DFT results

Task: estimate the CCSD(T)//ωB97X-D3(BJ) result for the gas-phase dipolar dissociation e⁻ + ZrCl → Zr⁺ + Cl⁻ + e⁻ (remark: not checked against measurements; a ground state's spin is unsure; an atom's spin-orbit lowering may be too small).
Answer: thermochemical threshold energy at 0 K 7.58 eV